reaction in which the F⁻ anion, accompanied by the NH₄⁺ cation, splits the Si–O bond of Si(CH₃)(OH)₂–OSiH₃ (a cluster model of a low-dielectric-constant organosilicate) in water, associative mechanism, 3 additional explicit waters, preformed etchant complex at 1 mol/L; LC-ωPBE-D3(BJ)/SMD//B3LYP-D4 (remark: this method missed its lab check); maximum Gibbs energy rise from the reactants or any minimum to a later transition state at 25 °C 71.6 kJ/mol; decadic logarithm of the Eyring–Polanyi rate per bond in s⁻¹ at 25 °C with the pre-formed etchant complex at 1 mol dm⁻³ 0.3
ionizing electron–FeH(CO) collision producing FeH + CO⁺ + 2e in the gas phase; B2GP-PLYP-D3(BJ)//ωB97X-D3(BJ) (remark: not checked against measurements; spin-contaminated); thermochemical reaction threshold ΔE(0 K) 15.97 eV
NH₃/a-HfO₂, clean amorphous surface, associative (non-dissociative) adsorption at 0.84 nm⁻²; rev-vdW-DF2//r2SCAN+rVV10 (remark: not checked against measurements; one small patch, and a learned potential made the glass); ΔE_ads (negative means binding) -1.72 eV
5-layer stack of BN in Ab Bc Ca Ac Ba stacking, registry given bottom first, anions in caps; rev-vdW-DF2 (remark: not checked against measurements); VBM relative to the vacuum level above -5.897 eV; conduction band minimum relative to the top vacuum level -1.946 eV
ZrO₂ in the antipolar Pbca structure with a cation-site Si doping level of 6.25%, Zr₃₀Si₂O₆₄ SQS supercell, one configuration, matched to the polar phase's (111) plane at -2% biaxial strain, own lowest-energy orientation; r2SCAN+rVV10 (remark: not checked against measurements; the polar phase is strongly distorted); ΔE relative to the polar Pca2_1 film 1.5 meV per formula unit
polar orthorhombic (Pca21) HfO2 with La on 6.25% of the cation sites and Ta on 6.25% of the cation sites, (001) film at +2% biaxial strain, one quasi-random Hf28La2Ta2O64 cell, single domain, axis 1 the long one and 3 along the polarization as counted from fluorite; r2SCAN+rVV10 (remark: not checked against measurements); elastic stiffness constant C44 86 GPa; elastic stiffness constant C55 65 GPa; elastic stiffness constant C66 102 GPa
reaction SiN(CH3)2* → N(CH3)2* + Si* on Si-terminated IrSi(011) (axes b < a < c); harmonic transition-state theory on r2SCAN+rVV10//rev-vdW-DF2 (remark: the same calculation in rev-vdW-DF2 missed its lab check on barriers); log₁₀ of the forward rate constant k_f (s⁻¹) at 200 °C 10.9; log₁₀ of the forward rate constant k_f (s⁻¹) at 300 °C 11.3; log₁₀ of the forward rate constant k_f (s⁻¹) at 400 °C 11.6; log10 of the reverse rate coefficient in s⁻¹ per surface site at 300 °C, for unit coverages of the reacting species 10.4
dissociative attachment process e + CF₃NO → F⁻ + CF₂NO in the gas phase, parent molecule: trifluoronitrosomethane; CCSD(T)//ωB97X-D3(BJ) (remark: not checked against measurements); thermochemical reaction threshold ΔE(0 K) 1.07 eV
amorphous In-Ga oxide (In:Ga = 3:1), H atom (neighbours Ga at 1.76 Å (which has 2 O), In at 2.05 Å (5 O); nearest O at 2.72 and 2.77 Å) at an O vacancy holding one H (charge -1; as H on metal; the missing O was bonded to 3 In and 1 Ga; nearest metals In at 2.1 Å, Ga at 2.2 Å, In at 2.5 Å, In at 2.7 Å and In at 3.7 Å); LAK on r2SCAN geometries (remark: such values missed their lab check, which had only other elements; a learned potential made the glass; it may ionize in a larger cell; metals trap two of the electrons, and in HSE06 such forms are almost never as stable as charge +1); nuclear quadrupole coupling constant C_Q of ²H 0.055 MHz; electric field gradient asymmetry parameter 0.11
CaNi₂Ge₂ (I4/mmm); TASK (remark: not checked against measurements); ρλ along the a axis at constant λ 9.02 ×10⁻¹⁶ Ω m²; resistivity–mean free path product for transport along c, constant-λ approximation 12.3 ×10⁻¹⁶ Ω m²; ρλ averaged over directions at constant λ 9.90 ×10⁻¹⁶ Ω m²
bare NiAl(110), reaction [C6H6N]* + MoCl5 → Cl* + [C6H6N]MoCl4 at a full inhibitor layer of aniline (bound by aniline → C6H6N* + ½ H2; 4.3 per nm²), 0.92 nm² cell; rev-vdW-DF2//r2SCAN+rVV10 (remark: not checked against measurements; a lower path may exist; from a constrained structure, not a true saddle; the top may be a constrained point on the way into the layer); TS energy relative to separated reactants 1.33 eV
the gas-phase dissociative electron attachment e⁻ + CH2NHMe → NHMe + CH2⁻, parent molecule: methylaminomethyl radical; r2SCAN-D4//ωB97X-D3(BJ) (remark: not checked against measurements); thermochemical reaction threshold ΔE(0 K) 3.46 eV
bare Mo(110), Mo(CO)6 adsorbed on a full inhibitor layer of 1,3-dimethylimidazol-2-ylidene (bound by IMe → C5H7N2* + ½ H2; 2.6 per nm²), 1.54 nm² cell; transition-state theory on optB88-vdW//r2SCAN+rVV10 (remark: not checked against measurements; the adsorbed precursor has a lower state, perhaps behind a barrier; with estimated vibrations); Arrhenius E_des for intact molecular desorption at 250 °C 0.57 eV; common logarithm of k_des in s⁻¹ for the molecularly adsorbed species leaving intact at 150 °C 9.6; common logarithm of k_des in s⁻¹ for the molecularly adsorbed species leaving intact at 250 °C 10.9; common logarithm of k_des in s⁻¹ for the molecularly adsorbed species leaving intact at 350 °C 11.8
hydroxylated α-quartz SiO₂(0001) (9.7 geminal silanols/nm²), ordered monolayer of the aminosilane C12H29NSi (O-H* + R-SiMe2(NMe2) → O-SiMe2R* + HNMe2, R = octyl), surface density 3.25 molecules per nm², 2 in each cell; BEEF-vdW on rev-vdW-DF2 geometries (remark: not checked against measurements); per-molecule reaction energy ΔE_r (from the uncoated surface and gaseous reactant, ΔE_r < 0 favorable) -0.39 eV
the gas-phase reaction SnF2Cl2 → SnFCl2 + F; a collision-limit estimate on ωB97M-V//PBE0-D3(BJ) (remark: not checked against measurements); upper-limit estimate of log10(k_∞ / s⁻¹) at T = 200 °C -32.0; upper-limit estimate of log10(k_∞ / s⁻¹) at T = 300 °C -23.4; upper-limit estimate of log10(k_∞ / s⁻¹) at T = 400 °C -17.3
c-Si, point defect Nb_{Si}, charge -1, spin 1, about Td symmetry, nucleus: Si with 3 Si at 2.34 Å and 1 Nb at 2.50 Å, 2.5 Å from the atom with the most spin, mean of 4 alike; r2SCAN on HSE06 geometries; spin-up minus spin-down electron count in the atom's Voronoi cell 0.047 electrons
a-Si₃N₄ slab terminated by NH₂ (4.3 nm⁻²) and NH (4.3 nm⁻²), reaction EtSH → SEt* + H* (by S-H scission, opening one of the surface's Si-N bonds; EtSH = ethanethiol), A = 1.16 nm², P = 10 Pa; transition-state theory on ωB97M-V//r2SCAN+rVV10 (remark: r2SCAN+rVV10 missed its lab check on sticking probabilities; its edge-sharing tetrahedra may be unusually reactive; one patch of a glass that a learned potential made; the slab has a lower form; with estimated vibrations); decadic logarithm of the rate coefficient in s⁻¹ for reaction out of the adsorbed state at 250 °C 3.3
TiN(001)/m-HfO₂(010)/TiN(001) stack with 7.5 extra O atoms per nm², O atom (bonded to 3 Hf at 2.00 to 2.12 Å; 4.4 Å into the monoclinic HfO2(010) from the electrode's outer plane) in a stack; LAK ΔSCF on r2SCAN geometries (remark: atoms' shifts narrowly missed their lab check; one small model of the interface; the shift's zero is unsure by a few tenths of an eV); E_B − ⟨E_B⟩ for O 1s (average taken in monoclinic HfO₂(010), 3–5.5 Å from the metal) -0.28 eV
gas-phase dissociation Zr(OiPr)2 → Zr(OiPr) + OiPr; B2GP-PLYP-D3(BJ)//ωB97X-D3(BJ) (remark: not checked against measurements; a ground state's spin is unsure; spin-contaminated); bond dissociation energy (BDE) at 0 K 5.06 eV
amorphous InGaZnO4 of low density (5.53 g/cm³), Ga atom (bonded to 4 O; 3.59 Å from the defect) at interstitial H (charge -1; as H on metal; nearest metals In at 2.0 Å, In at 2.0 Å, Zn at 2.4 Å, Zn at 2.9 Å and In at 3.1 Å); HSE06 on r2SCAN geometries (remark: such values missed their lab check; a learned potential made the glass; usually not the lowest form at this charge); ⁷¹Ga QCC (C_Q) 12.8 MHz
HN(CH₃)₂ formation on Al/Co-terminated CoAl(110) via Al(N(CH₃)₂) + H → Al + HN(CH₃)₂ (all species adsorbed); harmonic transition-state theory on RPBE//rev-vdW-DF2 (remark: the saddle is only one stage's, and another may be higher; DFT didn't follow the whole path); log10 of the forward rate coefficient in s⁻¹ per surface site at 200 °C, for unit coverages of the reactants -7.6; log10 of the forward rate coefficient in s⁻¹ per surface site at 300 °C, for unit coverages of the reactants -4.1; log10 of the forward rate coefficient in s⁻¹ per surface site at 400 °C, for unit coverages of the reactants -1.6; log10 of the reverse rate coefficient in s⁻¹ per surface site at 300 °C, for unit coverages of the reacting species 10.8
CoSi (P2₁3), point defect Rh_{Co}; RPBE (remark: not checked against measurements); relative formation energy of Rh (most stable site = 0) under extreme Co-rich conditions, at which a native defect forms at no energy cost 0.00 eV; relative formation energy of Rh (most stable site = 0) under extreme Si-rich conditions, at which a native defect forms at no energy cost 0.00 eV; formation energy relative to the most stable Rh site, at the midpoint of the chemical potential range 0.00 eV
gaseous Pd(PMe3), name: (trimethylphosphine)palladium; ωB97M-V without VV10//ωB97X-D3(BJ); dipole moment μ 0.92 D
4H-SiC (P6₃mc), point defect Pb_{Si}, 4H, Si h-site, charge state 0, isotropic average; r2SCAN + T-matrix and Boltzmann transport (remark: this method missed its lab check); concentration of defects at which the phonon thermal conductivity at 300 K falls by 10% 1.1e+18 cm⁻³; concentration of defects at which the phonon thermal conductivity at 300 K falls by 50% 3.2e+19 cm⁻³
the reaction TiBr2* + H* → TiBr* + HBr* on Al-terminated Al3Ti(110); harmonic transition-state theory on optB88-vdW//rev-vdW-DF2 (remark: the same calculation in rev-vdW-DF2 missed its lab check on barriers); log10 of the forward rate coefficient in s⁻¹ per surface site at 200 °C, for unit coverages of the reactants -10.0; log10 of the forward rate coefficient in s⁻¹ per surface site at 300 °C, for unit coverages of the reactants -5.9; log10 of the forward rate coefficient in s⁻¹ per surface site at 400 °C, for unit coverages of the reactants -2.9
the aqueous cleavage of the Ga-Sb bond of Ga(OH)2(H2O)-SbH2 (a cluster model of GaSb) by HF, 3 further explicit waters, etchant at 1 mol/L, an alternative to the lowest path found, direct path with no adduct; PBE0-D3(BJ)/SMD//B3LYP-D4 (remark: this method missed its lab check; the metal has fewer neighbors than in many solids, so may react far more easily than its film; the metal may hold too few waters; ωB97M-V's barriers on metals are below measured ones); maximum Gibbs energy rise from the reactants or any minimum to a later transition state at 25 °C 118.3 kJ/mol
gas-phase dissociative electron attachment e⁻ + BMe(NMe2)2 → BMe(NMe2) + NMe2⁻; PBE0-D3(BJ)//ωB97X-D3(BJ) (remark: not checked against measurements); thermochemical reaction threshold ΔE(0 K) 4.05 eV
peroxide defect (q = +2) formed by hole self-trapping in amorphous In-Zn oxide with In:Zn = 1:3, at most a few Å from an O site at E_VBM, starting coordination 4 × Zn (r = 1.90, 1.92, 2.01, 2.06 Å); HSE (remark: a learned potential made the glass; not checked against measurements, and a related check on crystals missed; one site in one model); (2+/0) level's depth below the conduction band minimum 1.54 eV; (2+/0) level relative to the valence band maximum 0.60 eV
ordered Hf₀.₅Zr₀.₅O₂ (P2₁), point defect Cuᵢ, ordered alloy; HSE; d_NN(Cu–O) at q = +3 1.79 Å; d_NN(Cu–O) at q = +2 1.85 Å; d_NN(Cu–O) at q = +1 1.88 Å; d_NN(Cu–O) at q = -1 1.99 Å
H in-diffusion at θ-CuAl₂(001) (Al termination), the most weakly bound atom of an adsorbed layer of 9.6 H atoms/nm² (7 per cell), with the others left on the surface, from its most stable site on the surface to that up to 2.15 Å deep, no tunneling; r2SCAN+rVV10 + harmonic transition-state theory on rescaled rev-vdW-DF2 geometries and vibrations (remark: not checked against measurements; the saddle leads to a state with another adatom moved); decimal logarithm of the rate constant k in reciprocal seconds at 200 °C 5.9; decimal logarithm of the rate constant k in reciprocal seconds at 300 °C 7.2; decimal logarithm of the rate constant k in reciprocal seconds at 400 °C 8.0
gaseous SbH2(OEt), name: ethoxodihydridoantimony; CCSD(T)//ωB97X-D3(BJ) (remark: not checked against measurements); first vertical ionization energy 9.73 eV; IP_ad 8.92 eV; EA (adiabatic) 0.03 eV; anion vertical electron detachment energy (VEDE) 1.43 eV
oxygen vacancy (V_O) in the vicinity of the Al₂O₃/GaN(0001) interface, 3.8 Å into amorphous Al₂O₃ from interface 2 (N face, (0001̄), of GaN), site bonded to 4 Al; HISS (remark: one site in one model; a metastable level in HSE06; the glass itself may hold the carrier; the same calculation in HSE06 missed its lab check); ε(+1/0) − E_VBM, GaN 3.76 eV